compound	functional	remark	migration barrier of the pair of substitutional S and a vacancy on Ru sites (along [1-100]) [eV]	migration barrier of the pair of substitutional S and a vacancy on Ru sites (along [11-2-6]) [eV]	migration barrier of the S interstitial or interstitialcy (along [1-100]) [eV]	migration barrier of the S interstitial or interstitialcy (along [11-2-6]) [eV]
S diffusing along the (11-21)[1-100] STGB of hcp Ru	RPBE	the same calculation in r2SCAN missed its lab check	1.55	1.68	0.78	0.99